Simulation summary

SrCa3Zr4O12 in Pm; rigid-ion Morse (force field); ΔE_mix vs. Pnma SrZrO₃ and Pnma CaZrO₃ 9.643 meV/atom